Computed values

When one impact of a neutral 25 eV O atom on restructured model of amorphous Si3N4 containing NH2 and NH (incident along the normal, on a line that passes 1.12 Å from N 4.2 Å below the top and 0.41 Å from Si 5.2 Å below the top, slab at 0 K, depths below the host's highest atom, negative above it) is calculated with r2SCAN molecular dynamics (remark: one trajectory, not a mean; a learned potential made the glass), the kinetic energy carried by the projectile 245.6 fs into the trajectory is 0.23 eV.